First-principles data

NaAgIn2Se4 [I-4], 1 + 1 superlattice by WC (remark: doubtful: it includes the strain energy of another functional's geometry) => heat of formation -0.56 eV per atom
cubic perovskite caesium cadmium fluoride [Pm3̄m, no. 221] by DFT-PBEsol => heat of formation -2.46 eV per atom
GaInSe₂, nanosheet by PBE+D3(BJ) => heat of formation -0.44 eV per atom
BrIP₂Zn₄ [P3m1, no. 156], (1,1) superlattice by PET-OMat-S+D3(BJ) (machine-learned potential) => heat of formation -0.38 eV per atom
Ge₂ScV [Pmn2₁, no. 31] by DFT-PBE => heat of formation -0.44 eV per atom
GaInPSb [P3m1, no. 156] by PET-MAD-S 1.6 (machine-learned potential) => heat of formation -0.17 eV per atom
cadmium difluoride, nanosheet by PET-MAD-S 1.6 (machine-learned potential) (remark: doubtful: it includes the strain energy of another functional's geometry) => heat of formation -2.36 eV per atom
CsO₂Rb [Pmmn, no. 59], (1,1) superlattice by PBE+D3(BJ) (remark: doubtful: it includes the strain energy of another functional's geometry) => heat of formation -1.08 eV per atom